| Formula | Space group | System | Functional | Result |
|---|---|---|---|---|
| CsMnInCl6 | P312 | (11-20) surface, 6.5 Å film | DFT-r2SCAN | EA 3.84 eV |
| Ca2 Cu1 F8(1 0 0) | C2/m | 4.4 Å thick film | GAM | ionization potential (IP) 6.47 eV |